Calculated properties

Formula; Space group; Case; Functional; Remark; ²⁹Si a_iso [MHz]; Anisotropic HF interaction constant b for ²⁹Si (defined by A∥ = a + 2b) [MHz]
beta-Si3N4; P63/m; Si on N's site next to a vacancy of N, charge -1, spin 1/2, on the N site with 3 Si at a mean 1.74 Å and the N site with 3 Si at a mean 1.74 Å, about C1 symmetry, nucleus: Si with 2 N at 1.77 Å and 2 Si at 2.17 to 2.48 Å, 3.1 Å from the atom with the most spin; PBEsol on HSE06 geometries; "this charge is never the stable one; the isotropic part lacks core polarization"; -161; -4.43
diamond cubic Si; -; (Sb(Si)–V(Si)) defect complex, charge 0, spin 1/2, about Cs symmetry, nucleus: Si with 3 Si at 2.34 to 2.35 Å and 1 Sb at 2.59 Å, 6.02 Å from the atom with the most spin; DD-PBE0 on HSE06 geometries; "the ground state is unsure; the isotropic part lacks core polarization"; -14.1; -5.05
4H-SiC; -; Co(i) center, 4H polytype, charge 0, spin 1/2, about Cs symmetry, nucleus: Si with 4 C at 1.81 to 1.89 Å, 3.79 Å from the atom with the most spin; HSE06 hybrid DFT; "this charge is never the stable one; the isotropic part lacks core polarization"; -24.5; -2.20
quartz (SiO2); P3221; (B(Si)–H(i)) defect complex, charge +1, spin 1/2, about C1 symmetry, nucleus: Si with 4 O at 1.60 to 1.65 Å, 3.39 Å from the atom with the most spin; r2SCAN on HSE06 geometries; "HSE06, which gave the structure, may spread the hole too far; the isotropic part lacks core polarization"; 11.7; -0.44
sinoite (Si2N2O); -; (C(N)–V(N)) defect complex, charge -1, spin 1/2, about C1 symmetry, nucleus: Si with 1 O at 1.62 Å and 3 N at 1.70 to 1.72 Å, 2.95 Å from the atom with the most spin; DD-PBE0 on HSE06 geometries; the isotropic part lacks core polarization; -32.0; -2.29